Calculated properties

Crystal  Symmetry  System  Theory  Remark  Result
NbRh  -  slab cut parallel to the (101) plane, thickness ≈ 11 Å  N12  -  density of states within about 0.2 eV of the Fermi level 0.759 states/eV per atom
HfPdCuGa  F-43m  -  r2SCAN+SOC  -  density of states within about 0.2 eV of the Fermi level 0.341 states/eV per atom; mean Fermi velocity 5.357 10⁵ m/s
YAuSi  P-6m2  -  DFT-r2SCAN  -  density of states within about 0.2 eV of the Fermi level 0.482 states/eV per atom; mean Fermi velocity 5.369 10⁵ m/s
InVO4  -  slab cut parallel to the (001) plane, t ≈ 7 Å, outermost O atoms replaced with Se  DFT (LDA)  -  density of states within about 0.2 eV of the Fermi level 0.427 states/eV per atom; spin polarisation near the Fermi level 43.41 %; largest spin moment on one atom 0.935 μB
Nb4Mo3Cr  P4/mmm  (110) facet, 11.2 Å thick film  HSE12  -  density of states within about 0.2 eV of the Fermi level 0.611 states/eV per atom
HfZr3S6  C2/m  -  SG4  -  density of states within about 0.2 eV of the Fermi level 0.463 states/eV per atom
CoPd2  I4/mmm  (001) facet, 22.2 Å thick film  DFT-HSE06  -  density of states within about 0.2 eV of the Fermi level 0.285 states/eV per atom; spin polarisation near the Fermi level -22.14 %; largest spin moment on one atom 2.460 μB
Sc2PtSn  P4/mmm  (110) surface, 6.9 Å film  optPBE-vdW  -  density of states within about 0.2 eV of the Fermi level 0.587 states/eV per atom
Y2PdGe2  P4/mbm  (100) facet, 6.8 Å thick film  DFT-r2SCAN  doubtful  density of states within about 0.2 eV of the Fermi level 0.434 states/eV per atom
Mg2Ir2Si  P4/mbm  -  rev-vdW-DF2  -  density of states within about 0.2 eV of the Fermi level 0.470 states/eV per atom
TiV2Mo  F-43m  (110) facet, 8.6 Å thick film  DFT (LDA)  -  density of states within about 0.2 eV of the Fermi level 1.520 states/eV per atom
Sr5AgZn4  P4/mmm  (101) facet, 11.2 Å thick film  DFT-HSE06  -  density of states within about 0.2 eV of the Fermi level 0.601 states/eV per atom
LaIrGe2Si  I4mm  (100) surface, 6.6 Å film  r2SCAN+SOC  doubtful  density of states within about 0.2 eV of the Fermi level 0.372 states/eV per atom
TiNb7  I4/mmm  (100) facet, 6.9 Å thick film  AM05  -  density of states within about 0.2 eV of the Fermi level 1.463 states/eV per atom
Ba2Au3  R-3m  (10-11) facet, 12.2 Å thick film  HSEsol  -  density of states within about 0.2 eV of the Fermi level 0.512 states/eV per atom
Zr2TiGa2  P4/mbm  -  DFT-HSE06  -  density of states within about 0.2 eV of the Fermi level 0.332 states/eV per atom; spin polarisation near the Fermi level 20.30 %; largest spin moment on one atom 1.306 μB
NiAs-type ScTe  P6_3/mmc  (11-20) facet, 14.1 Å thick film  DFT-HSE06  -  density of states within about 0.2 eV of the Fermi level 0.508 states/eV per atom
CoTe  P4/nmm  isolated sheet, 4-layer stack  DFT (LDA)  -  density of states within about 0.2 eV of the Fermi level 0.974 states/eV per atom
NbPdSi  P-62m  (10-10) facet, 9.2 Å thick film  DFT-HSE06  -  density of states within about 0.2 eV of the Fermi level 0.351 states/eV per atom
Ti10Sn7  P-31m  (11-20) facet, 8.1 Å thick film  DFT-PBEsol  -  density of states within about 0.2 eV of the Fermi level 1.206 states/eV per atom
Co3Si  Cmcm  -  DFT-HSE06  -  density of states within about 0.2 eV of the Fermi level 0.382 states/eV per atom; spin polarisation near the Fermi level -25.59 %; largest spin moment on one atom 2.080 μB
Ti2NAs  R3m  (11-20) surface, 9.4 Å film  DFT (LDA)  -  density of states within about 0.2 eV of the Fermi level 0.486 states/eV per atom
Co2Cu2Al  R-3m  -  DFT-HSE06  -  density of states within about 0.2 eV of the Fermi level 0.377 states/eV per atom
Ta5W6Mo  Immm  (001) facet, 6.8 Å thick film  DFT-r2SCAN  -  density of states within about 0.2 eV of the Fermi level 0.929 states/eV per atom
Ca3RhIn3Ge2  -  slab cut parallel to the (10-10) plane, roughly 13 angstroms thick, using the ordered phase's crystallographic axes  DFT-PBEsol  -  density of states within about 0.2 eV of the Fermi level 0.658 states/eV per atom
CaPd4P2  P42/mnm  (001) surface, 9.2 Å film  DFT-HSE06  -  density of states within about 0.2 eV of the Fermi level 0.446 states/eV per atom
Hf4ZrC2N3  C2/m  (100) facet, 4.7 Å thick film  DFT-r2SCAN  -  density of states within about 0.2 eV of the Fermi level 0.528 states/eV per atom
Co3Pt4Cu  P4/mmm  (110) facet, 3.8 Å thick film  DFT-PBEsol  -  density of states within about 0.2 eV of the Fermi level 1.266 states/eV per atom; spin polarisation near the Fermi level -64.67 %; largest spin moment on one atom 2.088 μB
Au8Ag3In2  Cmmm  (110) facet, 14.0 Å thick film  DFT-PBEsol  doubtful  density of states within about 0.2 eV of the Fermi level 0.306 states/eV per atom
ThSi2-type YSi2  I4_1/amd  (110) facet, 5.5 Å thick film  DFT-r2SCAN  -  density of states within about 0.2 eV of the Fermi level 0.397 states/eV per atom
Ta3Mo5  I4mm  -  DFT-r2SCAN  -  density of states within about 0.2 eV of the Fermi level 0.473 states/eV per atom
Au2Ag  Pnma  (100) facet, 11.6 Å thick film  DFT (LDA)  -  density of states within about 0.2 eV of the Fermi level 0.326 states/eV per atom